Computed values

Calculations on the (100) surface of LiBGeO4 (I-4) (11.4 Å film) with DFT (PBE) yield an ionization energy of 7.18 eV.

With PBE+D3(BJ), we obtain for a 2D sheet of monoclinic Mo2 S3 Se3 W1 (Cm) (2-layer) (remark: doubtful) an ionization energy of 4.87 eV.

With r2SCAN meta-GGA, we obtain for the (11-20) surface plane of trigonal Al1 Ga2 Sb3 (P3m1) (slab thickness = 4.4 Å) an ionization energy of 5.14 eV.

With rev-vdW-DF2, we obtain for a 2D sheet of monoclinic Se6 Ti1 Zr2 (C2/m) (1-layer) an ionization energy of 5.52 eV.

With DFT (PBEsol), we obtain for the (010) surface plane of monoclinic ordered GeS0.2Te0.8 (Cm) (slab thickness = 6.1 Å) an ionization energy of 4.72 eV.

Experimentally, Ca1 F2 (Fm-3m) has an ionisation energy of 11.96 eV (printed as work function, Fermi energy plus half the gap). Calculations on the (111) surface plane of cubic Ca1 F2 (Fm-3m) (slab thickness = 15.7 Å) with DFT (PBE) yield an ionization energy of 8.06 eV.

With r2SCAN meta-GGA, we obtain for the (010) surface plane of orthorhombic Hg2 Te3 Zn1 (Imm2) (slab thickness = 6.9 Å) an ionization energy of 5.21 eV.

Calculations on a neutral Se vacancy (site 2 of 3) in a sheet of Ge4SSe3 (32-atom cell) with DFT-LDA (remark: doubtful: the k-points may have missed a band edge, or a crossing of bands) yield an ionization energy of 4.56 eV.

With PBE+D3(BJ), we obtain for the (0001) surface plane of β-Si3N4 (slab thickness = 7.3 Å) an ionization energy of 5.76 eV.

With DFT (PBEsol), we obtain for the (111) surface plane of cubic Cl6 Cs2 Hf1 (Fm-3m) (slab thickness = 6.0 Å) an ionization energy of 6.85 eV.

Calculations on the (010) surface of YScInN3 (Imm2) (4.7 Å film) with r2SCAN meta-GGA yield an ionization energy of 3.90 eV.

With DFT (PBE), we obtain for the (010) surface plane of orthorhombic Hf1 O4 Sn1 (Cmmm) (slab thickness = 6.9 Å) an ionization energy of 7.52 eV.

Calculations on the (100) surface plane of beta-AlGaO3 (slab thickness = 17.7 Å) with HSE06@PBE yield an ionization energy of 8.20 eV.

With PBE0@PBE, we obtain for a 2D sheet of monoclinic ordered W0.5Mo0.5Se0.5Te1.5 (Pm) (3-layer) (remark: doubtful) an ionization energy of 5.49 eV.

With PBE0@PBE, we obtain for the (11-20) surface plane of rhombohedral ordered Mg0.5Zn0.5Se (R3m) (slab thickness = 8.2 Å) an ionization energy of 7.04 eV.

Calculations on the (010) surface plane of monoclinic ordered In0.2Ga0.4Al0.4As (Cm) (slab thickness = 8.2 Å) with HSE06@PBE yield an ionization energy of 5.51 eV.

With HSE06 hybrid DFT, we obtain for a 2D sheet of Bi1 Sb1 Se1 Te2 (remark: doubtful) an ionization energy of 5.62 eV.

With HSE06@PBE, we obtain for the (010) surface of CdHgZnTe3 (Imm2) (11.4 Å film) an ionization energy of 5.51 eV.

With HSE06@PBE, we obtain for the (111) surface of Cs2TeCl6 (Fm-3m) (17.4 Å film) an ionization energy of 6.43 eV.

Experiment gives InP (phase not stated) an ionisation energy of 5.69 eV (photothreshold). Calculations on the (11-20) surface plane of wurtzite InP (slab thickness = 6.2 Å) with HSE06@PBE yield an ionization energy of 5.88 eV.

With DFT (PBE), we obtain for the (110) surface plane of chalcopyrite CdSiAs2 (I-42d) (slab thickness = 4.2 Å) an ionization energy of 5.36 eV.

Calculations on the (11-20) surface plane of trigonal ordered Cd0.5Hg0.5S (P3m1) (slab thickness = 4.2 Å) with DFT (PBEsol) yield an ionization energy of 5.89 eV.

With RPBE, we obtain for the (010) surface of NaBS2 (P21/c) (8.2 Å film) an ionization energy of 5.07 eV.

With HSE06 hybrid DFT, we obtain for neutral antisite tungsten on the tellurium sublattice (W_Te) in a sheet of Te2 W1 (calculated in a cell of 36 atoms) (remark: doubtful: the step to a band edge, which was taken from another method's bands, may not hold here) an ionization energy of 4.24 eV.